First-principles data

[scalar-relativistic r2SCAN] isolated neutral Ti–Bi atom pair, lowest electronic state found, relative to the separate atoms (remark: not checked against measurements; r2SCAN's free Ti atom has a configuration that isn't the lowest in CCSD(T); lacks spin-orbit coupling, which matters here): two-body interaction energy at 1.8 Å separation = 6.982 eV, two-body interaction energy at 2 Å separation = 1.913 eV, two-body interaction energy at 2.2 Å separation = -0.505 eV, two-body interaction energy at 2.4 Å separation = -1.506 eV
[scalar-relativistic LDA] an isolated pair of neutral Zr and Te atoms, lowest electronic state found, relative to the separate atoms (remark: not checked against measurements): two-body interaction energy at 0.35 Å separation = 8193.6 eV, two-body interaction energy at 0.4 Å separation = 5615.2 eV, two-body interaction energy at 0.45 Å separation = 4010.7 eV, two-body interaction energy at 0.5 Å separation = 2977.0 eV, two-body interaction energy at 0.6 Å separation = 1719.1 eV, two-body interaction energy at 0.7 Å separation = 1009.5 eV
[scalar-relativistic MP2] isolated neutral Cr–Ba atom pair, lowest electronic state found, relative to the separate atoms (remark: not checked against measurements): two-body interaction energy at 2 Å separation = 3.231 eV, two-body interaction energy at 2.2 Å separation = 2.191 eV, two-body interaction energy at 2.4 Å separation = 1.189 eV, two-body interaction energy at 2.6 Å separation = 0.489 eV, two-body interaction energy at 2.8 Å separation = 0.053 eV
[scalar-relativistic MP2] an isolated pair of neutral Be and N atoms, lowest electronic state found, relative to the separate atoms (remark: not checked against measurements): two-body interaction energy at 1.2 Å separation = 0.139 eV, two-body interaction energy at 1.3 Å separation = -0.629 eV
[scalar-relativistic MP2] isolated neutral Rh–In atom pair, lowest electronic state found, relative to the separate atoms (remark: not checked against measurements): two-body interaction energy at 0.9 Å separation = 375.7 eV, two-body interaction energy at 1 Å separation = 242.3 eV, two-body interaction energy at 1.1 Å separation = 157.4 eV, two-body interaction energy at 1.2 Å separation = 102.2 eV, two-body interaction energy at 1.3 Å separation = 65.82 eV, two-body interaction energy at 1.4 Å separation = 41.09 eV
[scalar-relativistic CCSD(T)] an isolated pair of neutral P and Zn atoms, lowest electronic state found, relative to the separate atoms (remark: not checked against measurements): two-body interaction energy at 0.5 Å separation = 877.0 eV, two-body interaction energy at 0.6 Å separation = 505.6 eV, two-body interaction energy at 0.7 Å separation = 284.2 eV, two-body interaction energy at 0.8 Å separation = 164.2 eV, two-body interaction energy at 0.9 Å separation = 99.71 eV, two-body interaction energy at 1 Å separation = 63.44 eV
[scalar-relativistic Hartree-Fock] isolated neutral N–Nb atom pair, lowest electronic state found, relative to the separate atoms (remark: not checked against measurements): two-body interaction energy at 0.15 Å separation = 9487.2 eV, two-body interaction energy at 0.2 Å separation = 5574.7 eV, two-body interaction energy at 0.25 Å separation = 3573.7 eV, two-body interaction energy at 0.3 Å separation = 2356.2 eV, two-body interaction energy at 0.35 Å separation = 1604.7 eV, two-body interaction energy at 0.4 Å separation = 1129.2 eV
[scalar-relativistic CCSD(T)] isolated neutral Si–Sn atom pair, lowest electronic state found, relative to the separate atoms (remark: not checked against measurements): two-body interaction energy at 0.7 Å separation = 473.4 eV, two-body interaction energy at 0.8 Å separation = 287.3 eV, two-body interaction energy at 0.9 Å separation = 175.6 eV, two-body interaction energy at 1 Å separation = 110.1 eV, two-body interaction energy at 1.1 Å separation = 70.97 eV, two-body interaction energy at 1.2 Å separation = 46.65 eV
[scalar-relativistic CCSD(T)] isolated neutral B–Xe atom pair, lowest electronic state found, relative to the separate atoms (remark: not checked against measurements): two-body interaction energy at 2 Å separation = 1.810 eV, two-body interaction energy at 2.2 Å separation = 0.985 eV, two-body interaction energy at 2.4 Å separation = 0.538 eV, two-body interaction energy at 2.6 Å separation = 0.284 eV, two-body interaction energy at 2.8 Å separation = 0.138 eV, two-body interaction energy at 3 Å separation = 0.055 eV
[scalar-relativistic ωB97M-V] isolated neutral Sc–W atom pair, lowest electronic state found, relative to the separate atoms (remark: not checked against measurements): two-body interaction energy at 0.3 Å separation = 8779.3 eV, two-body interaction energy at 0.35 Å separation = 5858.1 eV, two-body interaction energy at 0.4 Å separation = 4010.2 eV, two-body interaction energy at 0.45 Å separation = 2800.4 eV, two-body interaction energy at 0.5 Å separation = 2005.4 eV, two-body interaction energy at 0.6 Å separation = 1099.6 eV
[scalar-relativistic CCSD(T)] isolated neutral Si–In atom pair, lowest electronic state found, relative to the separate atoms (remark: not checked against measurements): two-body interaction energy at 1.3 Å separation = 30.54 eV, two-body interaction energy at 1.4 Å separation = 20.40 eV, two-body interaction energy at 1.5 Å separation = 13.48 eV, two-body interaction energy at 1.6 Å separation = 8.649 eV, two-body interaction energy at 1.8 Å separation = 2.908 eV, two-body interaction energy at 2 Å separation = 0.206 eV
[scalar-relativistic ωB97M-V] isolated neutral Ru–Te atom pair, lowest electronic state found, relative to the separate atoms (remark: not checked against measurements): two-body interaction energy at 0.35 Å separation = 8751.0 eV, two-body interaction energy at 0.4 Å separation = 6029.7 eV, two-body interaction energy at 0.45 Å separation = 4351.4 eV, two-body interaction energy at 0.5 Å separation = 3238.9 eV, two-body interaction energy at 0.6 Å separation = 1851.8 eV, two-body interaction energy at 0.7 Å separation = 1065.1 eV
[scalar-relativistic LDA] isolated neutral Na–Sr atom pair, lowest electronic state found, relative to the separate atoms (remark: not checked against measurements): two-body interaction energy at 0.5 Å separation = 874.8 eV, two-body interaction energy at 0.6 Å separation = 506.2 eV, two-body interaction energy at 0.7 Å separation = 296.6 eV, two-body interaction energy at 0.8 Å separation = 183.0 eV, two-body interaction energy at 0.9 Å separation = 119.3 eV, two-body interaction energy at 1 Å separation = 81.56 eV
[scalar-relativistic ωB97M-V] an isolated pair of neutral Ni and As atoms, lowest electronic state found, relative to the separate atoms (remark: not checked against measurements): two-body interaction energy at 0.25 Å separation = 9516.4 eV, two-body interaction energy at 0.3 Å separation = 6243.7 eV, two-body interaction energy at 0.35 Å separation = 4192.6 eV, two-body interaction energy at 0.4 Å separation = 2834.6 eV, two-body interaction energy at 0.45 Å separation = 1987.3 eV, two-body interaction energy at 0.5 Å separation = 1443.2 eV
[scalar-relativistic r2SCAN] isolated neutral Li–Mn atom pair, lowest electronic state found, relative to the separate atoms (remark: not checked against measurements): two-body interaction energy at 0.7 Å separation = 65.51 eV, two-body interaction energy at 0.8 Å separation = 39.81 eV, two-body interaction energy at 0.9 Å separation = 24.53 eV, two-body interaction energy at 1 Å separation = 15.72 eV, two-body interaction energy at 1.1 Å separation = 10.65 eV, two-body interaction energy at 1.2 Å separation = 7.727 eV
[scalar-relativistic Hartree-Fock] isolated neutral I–Ba atom pair, lowest electronic state found, relative to the separate atoms (remark: not checked against measurements): two-body interaction energy at 1.4 Å separation = 90.63 eV, two-body interaction energy at 1.5 Å separation = 66.10 eV, two-body interaction energy at 1.6 Å separation = 48.70 eV, two-body interaction energy at 1.8 Å separation = 25.75 eV, two-body interaction energy at 2 Å separation = 12.35 eV, two-body interaction energy at 2.2 Å separation = 4.938 eV
[scalar-relativistic CCSD(T)] an isolated pair of neutral Ti and Se atoms, lowest electronic state found, relative to the separate atoms (remark: not checked against measurements): two-body interaction energy at 0.6 Å separation = 714.3 eV, two-body interaction energy at 0.7 Å separation = 435.7 eV, two-body interaction energy at 0.8 Å separation = 277.9 eV, two-body interaction energy at 0.9 Å separation = 178.7 eV, two-body interaction energy at 1 Å separation = 114.5 eV, two-body interaction energy at 1.2 Å separation = 47.17 eV
[scalar-relativistic ωB97M-V] isolated neutral Sn–Os atom pair, lowest electronic state found, relative to the separate atoms (remark: not checked against measurements; lacks spin-orbit coupling, which matters here): two-body interaction energy at 1.1 Å separation = 189.1 eV, two-body interaction energy at 1.2 Å separation = 122.5 eV, two-body interaction energy at 1.3 Å separation = 79.51 eV, two-body interaction energy at 1.4 Å separation = 51.74 eV, two-body interaction energy at 1.5 Å separation = 33.78 eV, two-body interaction energy at 1.6 Å separation = 21.26 eV
[scalar-relativistic LDA] isolated neutral Te–Xe atom pair, lowest electronic state found, relative to the separate atoms (remark: not checked against measurements): two-body interaction energy at 3.75 Å separation = -0.125 eV
[scalar-relativistic Hartree-Fock] isolated neutral Rb–Hf atom pair, lowest electronic state found, relative to the separate atoms (remark: not checked against measurements; lacks spin-orbit coupling, which matters here): two-body interaction energy at 1.8 Å separation = 13.27 eV, two-body interaction energy at 2 Å separation = 7.248 eV, two-body interaction energy at 2.2 Å separation = 4.114 eV, two-body interaction energy at 2.4 Å separation = 2.450 eV, two-body interaction energy at 2.6 Å separation = 1.507 eV, two-body interaction energy at 2.8 Å separation = 0.939 eV
[scalar-relativistic LDA] an isolated pair of neutral Mn and La atoms, lowest electronic state found, relative to the separate atoms (remark: not checked against measurements): two-body interaction energy at 1.3 Å separation = 25.12 eV, two-body interaction energy at 1.4 Å separation = 12.94 eV, two-body interaction energy at 1.5 Å separation = 5.462 eV, two-body interaction energy at 1.6 Å separation = 1.049 eV, two-body interaction energy at 1.8 Å separation = -2.880 eV, two-body interaction energy at 2 Å separation = -3.634 eV
[scalar-relativistic Hartree-Fock] isolated neutral Cr–Ag atom pair, lowest electronic state found, relative to the separate atoms (remark: not checked against measurements): two-body interaction energy at 0.25 Å separation = 11474.3 eV, two-body interaction energy at 0.3 Å separation = 7403.2 eV, two-body interaction energy at 0.35 Å separation = 4976.4 eV, two-body interaction energy at 0.4 Å separation = 3472.8 eV, two-body interaction energy at 0.45 Å separation = 2496.3 eV, two-body interaction energy at 0.5 Å separation = 1845.4 eV
[scalar-relativistic r2SCAN] isolated neutral Rb–Ir atom pair, lowest electronic state found, relative to the separate atoms (remark: not checked against measurements; lacks spin-orbit coupling, which matters here): two-body interaction energy at 1.1 Å separation = 142.0 eV, two-body interaction energy at 1.2 Å separation = 88.98 eV, two-body interaction energy at 1.3 Å separation = 55.79 eV, two-body interaction energy at 1.4 Å separation = 34.67 eV, two-body interaction energy at 1.5 Å separation = 21.14 eV, two-body interaction energy at 1.6 Å separation = 12.51 eV
[scalar-relativistic r2SCAN] isolated neutral Ne–Ga atom pair, lowest electronic state found, relative to the separate atoms (remark: not checked against measurements): two-body interaction energy at 1.6 Å separation = 3.326 eV, two-body interaction energy at 1.8 Å separation = 1.583 eV, two-body interaction energy at 2 Å separation = 0.775 eV, two-body interaction energy at 2.2 Å separation = 0.376 eV, two-body interaction energy at 2.4 Å separation = 0.176 eV, two-body interaction energy at 2.6 Å separation = 0.076 eV